Computed values

formula	space group	theory	magnitude of the largest Ga magnetic moment within atomic spheres [μB]
Sr6Ga3O	Cmc21	HSE06	0.34